Computed values

## La2ScRhPd2Sn3 in Amm2
r2SCAN results
reflectance (450 nm): 51 %
reflectance (550 nm): 51 %
reflectance (633 nm): 50 %
reflectance (650 nm): 49 %

## PbMgMnCl₆ in P3̄1c
r2SCAN+U+rVV10 results
largest spin moment within a sphere: 4.49 μB

## La₄RhGa₁₂ in Im3̄m
r2SCAN results
energy of formation: -0.63 eV per atom

## Y₂SiBr₂ in P3̄m1
r2SCAN with spin–orbit coupling results
valence spin splitting: 0.00 meV
valence spin splitting coefficient α: 0.00 eV Å
conduction spin splitting: 0.00 meV
conduction spin splitting coefficient α: 0.00 eV Å